4H-silicon carbide (P63mc), complex formed by vanadium incorporated on the silicon sublattice and chlorine incorporated on the carbon sublattice, 4H, charge state +1, S = 3/2, C(k) and Si(k) sites, approx. Cs symmetry
functional: PBEsol on HSE06 geometries
summed spin population Σρ(C): 0.43 electrons
summed spin population Σρ(Cl): 0.08 electrons
summed spin population Σρ(Si): 0.89 electrons
summed spin population Σρ(V): 1.60 electrons